Crystal & Case & Functional & Remark & Result \\
\hline
the gas-phase reaction [YMe3]2 → 2 YMe3 & - & a collision-limit estimate on ωB97M-V//PBE0-D3(BJ) & not checked against measurements & log10 of an upper bound on the high-pressure rate constant in s⁻¹ at 200 °C -4.7; log10 of an upper bound on the high-pressure rate constant in s⁻¹ at 300 °C -0.5; log10 of an upper bound on the high-pressure rate constant in s⁻¹ at 400 °C 2.4 \\
the gas-phase reaction Sr(acnac)2 → Sr(acnac) + acnac & acnac: 4-methylamino-3-penten-2-onato & a collision-limit estimate on ωB97M(2)//PBE0-D3(BJ) & not checked against measurements & log10 of an upper bound on the high-pressure rate constant in s⁻¹ at 200 °C -27.7; log10 of an upper bound on the high-pressure rate constant in s⁻¹ at 300 °C -19.4; log10 of an upper bound on the high-pressure rate constant in s⁻¹ at 400 °C -13.5 \\
gas-phase reaction GaMe2(hfac) → GaMe2 + hfac & hfac: hexafluoroacetylacetonato & a collision-limit estimate on r²SCAN-D4//PBE0-D3(BJ) & not checked against measurements & log10 of an upper bound on the high-pressure rate constant in s⁻¹ at 200 °C -30.9; log10 of an upper bound on the high-pressure rate constant in s⁻¹ at 300 °C -21.9; log10 of an upper bound on the high-pressure rate constant in s⁻¹ at 400 °C -15.5 \\
gas-phase reaction HfCpBr3 → HfCpBr2 + Br & - & a collision-limit estimate on r²SCAN-D4//PBE0-D3(BJ) & not checked against measurements & log10 of an upper bound on the high-pressure rate constant in s⁻¹ at 200 °C -29.1; log10 of an upper bound on the high-pressure rate constant in s⁻¹ at 300 °C -21.1; log10 of an upper bound on the high-pressure rate constant in s⁻¹ at 400 °C -15.5 \\
gas-phase reaction GaMe2(NEtMe) → GaMe(NEtMe) + Me & - & a collision-limit estimate on PBE0-D3(BJ) & not checked against measurements & log10 of an upper bound on the high-pressure rate constant in s⁻¹ at 200 °C -16.4; log10 of an upper bound on the high-pressure rate constant in s⁻¹ at 300 °C -10.4; log10 of an upper bound on the high-pressure rate constant in s⁻¹ at 400 °C -6.2 \\
gas-phase reaction W(CO)5(NH3) → W(CO)4(NH3) + CO & - & a collision-limit estimate on ωB97M-V//PBE0-D3(BJ) & not checked against measurements & log10 of an upper bound on the high-pressure rate constant in s⁻¹ at 200 °C 0.9; log10 of an upper bound on the high-pressure rate constant in s⁻¹ at 300 °C 4.1; log10 of an upper bound on the high-pressure rate constant in s⁻¹ at 400 °C 6.4 \\
gas-phase reaction [BH2(NEtMe)]2 → 2 BH2(NEtMe) & - & a collision-limit estimate on CCSD(T)//PBE0-D3(BJ) & not checked against measurements & log10 of an upper bound on the high-pressure rate constant in s⁻¹ at 200 °C 11.9 \\
gas-phase reaction Pt(CO)3(PMe3) → Pt(CO)2(PMe3) + CO & - & a collision-limit estimate on ωB97M-V//PBE0-D3(BJ) & not checked against measurements & log10 of an upper bound on the high-pressure rate constant in s⁻¹ at 200 °C 12.1 \\
gas-phase reaction BMe2(NHiPr) → BMe2 + NHiPr & - & a collision-limit estimate on CCSD(T)//PBE0-D3(BJ) & not checked against measurements & log10 of an upper bound on the high-pressure rate constant in s⁻¹ at 200 °C -40.0; log10 of an upper bound on the high-pressure rate constant in s⁻¹ at 300 °C -29.4; log10 of an upper bound on the high-pressure rate constant in s⁻¹ at 400 °C -21.9 \\
the gas-phase reaction CH2F2 → CH2F + F & - & a collision-limit estimate on r²SCAN-D4//PBE0-D3(BJ) & not checked against measurements & log10 of an upper bound on the high-pressure rate constant in s⁻¹ at 200 °C -35.5; log10 of an upper bound on the high-pressure rate constant in s⁻¹ at 300 °C -26.2; log10 of an upper bound on the high-pressure rate constant in s⁻¹ at 400 °C -19.7 \\
gas-phase reaction TiH(OMe)3 → TiH(OMe)2 + OMe & - & a collision-limit estimate on ωB97M(2)//PBE0-D3(BJ) & not checked against measurements & log10 of an upper bound on the high-pressure rate constant in s⁻¹ at 200 °C -27.8; log10 of an upper bound on the high-pressure rate constant in s⁻¹ at 300 °C -19.5; log10 of an upper bound on the high-pressure rate constant in s⁻¹ at 400 °C -13.7 \\
the gas-phase reaction ReEt(CO)5 → Re(CO)5 + Et & - & a collision-limit estimate on CCSD(T)//PBE0-D3(BJ) & not checked against measurements & log10 of an upper bound on the high-pressure rate constant in s⁻¹ at 200 °C -5.7; log10 of an upper bound on the high-pressure rate constant in s⁻¹ at 300 °C -1.3; log10 of an upper bound on the high-pressure rate constant in s⁻¹ at 400 °C 1.7 \\
gas-phase reaction ZrCl4(NMe3) → ZrCl4 + NMe3 & - & a collision-limit estimate on r²SCAN-D4//PBE0-D3(BJ) & not checked against measurements & log10 of an upper bound on the high-pressure rate constant in s⁻¹ at 200 °C 8.7; log10 of an upper bound on the high-pressure rate constant in s⁻¹ at 300 °C 10.4; log10 of an upper bound on the high-pressure rate constant in s⁻¹ at 400 °C 11.5 \\
gas-phase reaction AlMeCl2(NMe3) → AlMeCl2 + NMe3 & - & a collision-limit estimate on ωB97M-V//PBE0-D3(BJ) & not checked against measurements & log10 of an upper bound on the high-pressure rate constant in s⁻¹ at 200 °C 1.5; log10 of an upper bound on the high-pressure rate constant in s⁻¹ at 300 °C 4.5; log10 of an upper bound on the high-pressure rate constant in s⁻¹ at 400 °C 6.6 \\
gas-phase reaction WF(OH)5 → W(OH)5 + F & - & a collision-limit estimate on ωB97M-V//PBE0-D3(BJ) & not checked against measurements & log10 of an upper bound on the high-pressure rate constant in s⁻¹ at 200 °C -29.1; log10 of an upper bound on the high-pressure rate constant in s⁻¹ at 300 °C -21.0; log10 of an upper bound on the high-pressure rate constant in s⁻¹ at 400 °C -15.3 \\
gas-phase reaction SiH3(NEtMe) → SiH3 + NEtMe & - & a collision-limit estimate on PBE0-D3(BJ) & not checked against measurements & log10 of an upper bound on the high-pressure rate constant in s⁻¹ at 200 °C -19.9; log10 of an upper bound on the high-pressure rate constant in s⁻¹ at 300 °C -13.2; log10 of an upper bound on the high-pressure rate constant in s⁻¹ at 400 °C -8.5 \\
gas-phase reaction SnCl3(NCO) → SnCl3 + NCO & - & a collision-limit estimate on ωB97M(2)//PBE0-D3(BJ) & not checked against measurements & log10 of an upper bound on the high-pressure rate constant in s⁻¹ at 200 °C -20.7; log10 of an upper bound on the high-pressure rate constant in s⁻¹ at 300 °C -13.9; log10 of an upper bound on the high-pressure rate constant in s⁻¹ at 400 °C -9.2 \\
gas-phase reaction Hf(NMe2)3(OEt) → Hf(NMe2)3 + OEt & - & a collision-limit estimate on PBE0-D3(BJ) & not checked against measurements & log10 of an upper bound on the high-pressure rate constant in s⁻¹ at 200 °C -34.1; log10 of an upper bound on the high-pressure rate constant in s⁻¹ at 300 °C -24.8; log10 of an upper bound on the high-pressure rate constant in s⁻¹ at 400 °C -18.2 \\
gas-phase reaction TaEt → Ta + Et & - & a collision-limit estimate on r²SCAN-D4//PBE0-D3(BJ) & not checked against measurements; spin-orbit coupling is treated only roughly & log10 of an upper bound on the high-pressure rate constant in s⁻¹ at 200 °C -6.5; log10 of an upper bound on the high-pressure rate constant in s⁻¹ at 300 °C -2.6; log10 of an upper bound on the high-pressure rate constant in s⁻¹ at 400 °C 0.1 \\
the gas-phase reaction Ti(MeCp)(NEt2)3 → Ti(MeCp)(NEt2)2 + NEt2 & - & a collision-limit estimate on r²SCAN-D4//PBE0-D3(BJ) & not checked against measurements & log10 of an upper bound on the high-pressure rate constant in s⁻¹ at 200 °C -6.4; log10 of an upper bound on the high-pressure rate constant in s⁻¹ at 300 °C -1.6; log10 of an upper bound on the high-pressure rate constant in s⁻¹ at 400 °C 1.8 \\
gas-phase reaction HfEt(OMe)3 → HfEt(OMe)2 + OMe & - & a collision-limit estimate on PBE0-D3(BJ) & not checked against measurements & log10 of an upper bound on the high-pressure rate constant in s⁻¹ at 200 °C -34.5; log10 of an upper bound on the high-pressure rate constant in s⁻¹ at 300 °C -25.0; log10 of an upper bound on the high-pressure rate constant in s⁻¹ at 400 °C -18.3 \\
gas-phase reaction SiH3(OMe) → SiH2(OMe) + H & - & a collision-limit estimate on PBE0-D3(BJ) & not checked against measurements & log10 of an upper bound on the high-pressure rate constant in s⁻¹ at 200 °C -23.3; log10 of an upper bound on the high-pressure rate constant in s⁻¹ at 300 °C -16.3; log10 of an upper bound on the high-pressure rate constant in s⁻¹ at 400 °C -11.3 \\
gas-phase reaction AsMe2(SMe) → AsMe2 + SMe & - & a collision-limit estimate on ωB97M(2)//PBE0-D3(BJ) & not checked against measurements & log10 of an upper bound on the high-pressure rate constant in s⁻¹ at 200 °C -10.5; log10 of an upper bound on the high-pressure rate constant in s⁻¹ at 300 °C -5.6; log10 of an upper bound on the high-pressure rate constant in s⁻¹ at 400 °C -2.1 \\
the gas-phase reaction Si(NH2)(NMe2)3 → Si(NMe2)3 + NH2 & - & a collision-limit estimate on PBE0-D3(BJ) & not checked against measurements & log10 of an upper bound on the high-pressure rate constant in s⁻¹ at 200 °C -29.9; log10 of an upper bound on the high-pressure rate constant in s⁻¹ at 300 °C -21.4; log10 of an upper bound on the high-pressure rate constant in s⁻¹ at 400 °C -15.4 \\
gas-phase reaction [Lu(NEtMe)3]2 → 2 Lu(NEtMe)3 & - & a collision-limit estimate on ωB97M(2)//PBE0-D3(BJ) & not checked against measurements & log10 of an upper bound on the high-pressure rate constant in s⁻¹ at 200 °C -8.9; log10 of an upper bound on the high-pressure rate constant in s⁻¹ at 300 °C -3.8; log10 of an upper bound on the high-pressure rate constant in s⁻¹ at 400 °C -0.3 \\
gas-phase reaction YCl3(thf) → YCl3 + THF & thf: tetrahydrofuran & a collision-limit estimate on CCSD(T)//PBE0-D3(BJ) & not checked against measurements & log10 of an upper bound on the high-pressure rate constant in s⁻¹ at 200 °C 0.2; log10 of an upper bound on the high-pressure rate constant in s⁻¹ at 300 °C 3.3; log10 of an upper bound on the high-pressure rate constant in s⁻¹ at 400 °C 5.4 \\
gas-phase reaction SiH3(SMe) → SiH3 + SMe & - & a collision-limit estimate on PBE0-D3(BJ) & not checked against measurements & log10 of an upper bound on the high-pressure rate constant in s⁻¹ at 200 °C -19.6; log10 of an upper bound on the high-pressure rate constant in s⁻¹ at 300 °C -13.1; log10 of an upper bound on the high-pressure rate constant in s⁻¹ at 400 °C -8.5 \\
gas-phase reaction AlI3 → AlI2 + I & - & a collision-limit estimate on CCSD(T)//PBE0-D3(BJ) & not checked against measurements & log10 of an upper bound on the high-pressure rate constant in s⁻¹ at 200 °C -18.6; log10 of an upper bound on the high-pressure rate constant in s⁻¹ at 300 °C -12.4; log10 of an upper bound on the high-pressure rate constant in s⁻¹ at 400 °C -8.0 \\
gas-phase reaction Ge(NH2)(NMe2)3 → Ge(NH2)(NMe2)2 + NMe2 & - & a collision-limit estimate on ωB97M-V//PBE0-D3(BJ) & not checked against measurements & log10 of an upper bound on the high-pressure rate constant in s⁻¹ at 200 °C -13.1; log10 of an upper bound on the high-pressure rate constant in s⁻¹ at 300 °C -7.2; log10 of an upper bound on the high-pressure rate constant in s⁻¹ at 400 °C -3.1 \\
gas-phase reaction TaCl5(py) → TaCl5 + pyridine & py: pyridine & a collision-limit estimate on PBE0-D3(BJ) & not checked against measurements & log10 of an upper bound on the high-pressure rate constant in s⁻¹ at 200 °C 5.9; log10 of an upper bound on the high-pressure rate constant in s⁻¹ at 300 °C 8.1; log10 of an upper bound on the high-pressure rate constant in s⁻¹ at 400 °C 9.7 \\
gas-phase reaction CoCl2(NMe3) → CoCl2 + NMe3 & - & a collision-limit estimate on r²SCAN-D4//PBE0-D3(BJ) & not checked against measurements & log10 of an upper bound on the high-pressure rate constant in s⁻¹ at 200 °C 3.5; log10 of an upper bound on the high-pressure rate constant in s⁻¹ at 300 °C 5.9; log10 of an upper bound on the high-pressure rate constant in s⁻¹ at 400 °C 7.5 \\
gas-phase reaction Ag(OH) → Ag + OH & - & a collision-limit estimate on ωB97M(2)//PBE0-D3(BJ) & not checked against measurements & log10 of an upper bound on the high-pressure rate constant in s⁻¹ at 200 °C -10.9; log10 of an upper bound on the high-pressure rate constant in s⁻¹ at 300 °C -6.4; log10 of an upper bound on the high-pressure rate constant in s⁻¹ at 400 °C -3.1 \\